According to r²SCAN, Ba2Fe2O5 (space group P1) has a modulus of elasticity in shear of 44 GPa and a tensile modulus of 113 GPa.